{"formula": "La2YScBi4", "sg": "No. 10", "xc": "HSE06", "calculated band gap with spin-orbit coupling [eV]": 0.00}
{"formula": "CaSn4Te5", "sg": "No. 71", "case": "119Sn Mössbauer spectrum", "xc": "r²SCAN+rVV10", "mean isomer shift against CaSnO3 or SnO2 [mm/s]": 3.57}
{"formula": "RbAuSe2", "sg": "No. 127", "xc": "r²SCAN+rVV10 shifted to the HSE06 gap", "calculated onset above band gap [eV]": 0.42, "onset of direct absorption at 10 per μm [eV]": 2.53, "direct absorption at 589 nm [per μm]": 0.00, "efficiency of an ideal solar cell 0.5 μm thick by direct absorption [%]": 14.5}
{"formula": "MgNi2As2", "sg": "C2/m", "xc": "r2SCAN", "mean Bader charge (Mg) [e]": 1.63, "mean Bader charge (Ni) [e]": -0.22, "mean Bader charge (As) [e]": -0.60}
{"formula": "MgNiCo3O8", "sg": "No. 166", "xc": "r²SCAN+U shifted to the HSE06 gap", "refractive index at long wavelengths": 2.59, "electronic permittivity": 6.72, "refractive index at 589 nm": 3.54, "birefringence at long wavelengths": 0.527, "birefringence at 589 nm": 1.506, "onset of direct absorption at 1 per μm [eV]": 2.10}
{"formula": "fluorite-type scandium(II) hydride", "measured": "bulk modulus = 114 GPa", "xc": "r2SCAN", "bulk modulus [GPa]": 101}
{"formula": "K2GaNpCl6", "sg": "No. 146", "xc": "r²SCAN+rVV10", "volume [Å³ per atom]": 32}
{"formula": "Sr3CaHf4O12", "sg": "No. 6", "xc": "r2SCAN", "distance to the next valence band [eV]": 0.00}
{"formula": "ScZrCS", "sg": "No. 164", "xc": "r2SCAN", "mean interband ε2 from 800 to 2500 nm": 14}
{"formula": "Ru2IrGa3", "sg": "No. 123", "xc": "r2SCAN", "permittivity at 633 nm (ε1)": 2.6, "permittivity at 633 nm (ε2)": 8.6}
{"formula": "Rb2Pm2PaS6", "sg": "No. 12", "xc": "r²SCAN+rVV10 shifted to the HSE06 gap", "refractive index at 589 nm (nearly perpendicular to the ab plane)": 2.04, "refractive index at 589 nm (at 4° from a)": 2.49, "refractive index at 589 nm (along b)": 2.66}
{"formula": "Sc2Ni3IrGe4", "sg": "No. 115", "xc": "r2SCAN", "formation energy [eV per atom]": -0.6}
{"formula": "Na2LiNpO4", "sg": "No. 10", "xc": "r2SCAN", "site moments (Np) [μB]": 1.71}
{"formula": "CsSn2MoF8", "sg": "P-1", "xc": "r²SCAN+U", "magnetisation [T]": 0.15}
{"formula": "LaPd4CuIn2", "sg": "No. 166", "xc": "r2SCAN", "unscreened plasma energy of free electrons [eV]": 4.89, "least unscreened plasma energy over polarisations [eV]": 3.83, "lowest plasmon [eV]": 10.95, "plasmonic quality −ε1/ε2 at 633 nm": 0.68, "sunlight absorbed by an opaque piece [%]": 32, "daylight through a 10 nm film [%]": 38}
{"formula": "AgUBr6", "sg": "No. 162", "xc": "r²SCAN+rVV10", "bulk modulus [GPa]": 12}
{"formula": "CaMg4Cu2", "sg": "Cmmm", "xc": "r2SCAN", "interband ε2 (3 eV)": 5.9, "interband ε2 (5 eV)": 1.6}
{"formula": "NaAcSe2", "sg": "No. 166", "xc": "r²SCAN+rVV10", "mean electron effective mass [electron masses]": 0.52}
{"formula": "YAgZn17", "sg": "No. 160", "xc": "r2SCAN", "electrons per atom (filled shells, Y 4d)": 3.2, "band centre from the Fermi level (filled shells, Y 4d) [eV]": -2.09, "electrons per atom (filled shells, Ag 4d)": 9.9, "band centre from the Fermi level (filled shells, Ag 4d) [eV]": -5.01, "electrons per atom (filled shells, Zn 3d)": 10, "band centre from the Fermi level (filled shells, Zn 3d) [eV]": -7.83}
{"formula": "Mo4O11", "sg": "No. 1", "xc": "r²SCAN+U", "calculated least direct gap [eV]": 0.82}
{"formula": "Zn2(O2)F4", "sg": "No. 12", "xc": "r²SCAN+rVV10", "mean Bader basin volume (Zn) [Å³]": 8.9, "mean Bader basin volume (O) [Å³]": 15.0, "mean Bader basin volume (F) [Å³]": 13.2}
{"formula": "Ba3Al3Si2", "sg": "No. 63", "xc": "r2SCAN", "absorption of a small sphere in water (400 to 700 nm) [μm²/μm³]": 15, "absorption of a small sphere in water (700 to 1350 nm) [μm²/μm³]": 6.5}
{"formula": "AgCoAsO4", "sg": "I-4", "xc": "r²SCAN+U shifted to the HSE06 gap", "refractive index at 589 nm (across c)": 1.83, "refractive index at 589 nm (along c)": 1.79}
{"formula": "Mg2Pd6Te", "sg": "No. 189", "xc": "r2SCAN", "permittivity at 633 nm (ε1)": -10, "permittivity at 633 nm (ε2)": 19}
{"formula": "Na2CuMgCl5", "sg": "No. 36", "xc": "HSE06", "calculated least direct gap [eV]": 3.82, "calculated band gap with spin-orbit coupling [eV]": 3.78}
{"formula": "RbAuO", "sg": "No. 139", "xc": "r2SCAN", "hole mass (in the ab plane) [m_e]": 28, "hole mass (along c) [m_e]": 2.7}
{"formula": "MgCoSnO4", "sg": "No. 74", "xc": "r²SCAN+U", "mean spins with what they induce (Co) [μB]": 3}
{"formula": "V3ZnN", "sg": "No. 63", "xc": "r2SCAN", "reflectance (450 nm) [%]": 56, "reflectance (550 nm) [%]": 55, "reflectance (633 nm) [%]": 57, "reflectance (650 nm) [%]": 57}
{"formula": "Mg6PtGa", "sg": "No. 139", "xc": "r2SCAN", "states at the Fermi level [per eV per atom]": 0.30}
{"formula": "LiYbPb", "sg": "No. 187", "xc": "r2SCAN", "electrons per atom (filled shells, Yb 5d)": 1.7, "band centre from the Fermi level (filled shells, Yb 5d) [eV]": -2.77, "electrons per atom (filled shells, Yb 4f)": 13.6, "band centre from the Fermi level (filled shells, Yb 4f) [eV]": -0.45, "electrons per atom (filled shells, Pb 6s)": 1.4, "band centre from the Fermi level (filled shells, Pb 6s) [eV]": -8.51}
{"formula": "Ni7GeP2", "sg": "No. 139", "xc": "r2SCAN", "calculated band gap [eV]": 0.0}
{"formula": "La2Mg4NiPt", "sg": "No. 38", "xc": "r2SCAN", "formation energy [eV per atom]": -0.5}